Calculated properties

When silver replacing gallium in ZnGaInO4 (space group No. 10) (ordered cation arrangement, net magnetization 0 μB (q = 0), 1 μB (q = -1)) is calculated with HISS (remark: such values missed their lab check), the emission bandwidth at 0 K for electron capture by a center of charge 0 is 0.58 eV and the luminescence band width at 0 K for capture of a hole by the defect with charge -1 is 0.50 eV.